Q: What does r2SCAN ΔSCF give for the Sr-vacancy pair (SrHf–VO) in HfO₄Zr (#7) (polar orthorhombic phase, Hf and Zr in alternate (001) planes, charge 0, on the O site with 2 Hf at 2.04 to 2.13 Å and 1 Zr at 2.17 Å, atom: Sr with 7 O at 2.32 to 2.81 Å, part of the defect) (remark: such values missed their lab check, which had only other elements)?
A: The Sr 3d BE shift referenced to the strontium-on-hafnium defect with charge -2 is 1.37 eV, the initial-state contribution to the Sr 3d core-level shift relative to substitutional Sr on the Hf site in charge state -2 is 1.36 eV and the final-state component of the Sr 3d CLS (vs. Sr_Hf with q = -2) is 0.01 eV.